r2SCAN meta-GGA predicts that a (001)-oriented surface of triclinic BaAl2ZrO6 (barium aluminum zirconium oxide) (space group #2) has a H2O adsorption energy with the functional used in this calculation of -0.64 eV.

r²SCAN+rVV10 gives a (001)-oriented surface of tetragonal LiAlS2 (lithium aluminum sulfide) (space group #115) a H2O adsorption energy with the functional used in this calculation of -1.10 eV.

r²SCAN+rVV10 predicts that a (001)-oriented tetragonal NdOBr surface (space group #129) has a H2O adsorption energy with the functional used in this calculation of -0.60 eV.

r²SCAN+rVV10 predicts that the (001) surface of BaLa2GeSe2 (space group Pmma) has a H2O adsorption energy with the functional used in this calculation of -0.62 eV.

r²SCAN+rVV10 gives a (001)-oriented triclinic TlCaAl3Si5O16 surface (space group #2) a H2O adsorption energy with the functional used in this calculation of -0.61 eV.

r²SCAN+rVV10 predicts that the (20-1) surface of CuSiO3 (space group C2/m) has a H2O adsorption energy with the functional used in this calculation of -0.42 eV.

r²SCAN+rVV10 gives a (100)-oriented triclinic K9HC13O(OH)8 surface (space group #2) a H2O adsorption energy with the functional used in this calculation of -1.14 eV.

r²SCAN+rVV10 gives a (010)-oriented surface of monoclinic Ac2MgHfTe6 (actinium magnesium hafnium telluride) (space group #14) (slab: large) a H2O adsorption energy with the functional used in this calculation of -1.15 eV.